{"formula": "Zr₅Al₂C₂N", "sg": "No. 166", "xc": "GGA-PBEsol", "V/N [Å^3/atom]": 16}
{"formula": "MnIr2Al4", "sg": "R-3m", "xc": "r²SCAN", "bulk elastic modulus [GPa]": 168}